First-principles data

When RbTlSe in R3m is calculated with MACE-MPA-0 (machine-learned potential), the formation energy is -0.75 eV per atom.